Formula  Symmetry  Method  Calculated band gap [eV]
trigonal Cd3BeSeTe3  P3m1, trigonal  r2SCAN50+SOC  3.3